DFT results

Crystal	Symmetry	Functional	Result
vanadium(IV) oxyfluoride (VOF<sub>2</sub>)	P4mm, no. 99	r2SCAN+rVV10	max. atomic moment 0.72 μ_B; magnetic polarization J 0.00 T; E(lowest non-FM order) − E(FM) -31 meV per magnetic atom
KCuFeF6	Cc	r2SCAN meta-GGA	max. atomic moment 3.95 μ_B; magnetic polarization J 0.00 T; E(lowest non-FM order) − E(FM) -49 meV per magnetic atom
TiCoAuIn	P4/nmm	r2SCAN meta-GGA	max. atomic moment 1.57 μ_B; magnetic polarization J 0.00 T; Fermi-level spin polarization magnitude 0.0 %; E(lowest non-FM order) − E(FM) -25 meV per magnetic atom
CNTS (Cu<sub>2</sub>NiSnS<sub>4</sub>)	I-4, no. 82	DFT (PBE)	max. atomic moment 0.79 μ_B; magnetic polarization J 0.00 T; Fermi-level spin polarization magnitude 0.0 %; E(lowest non-FM order) − E(FM) -1 meV per magnetic atom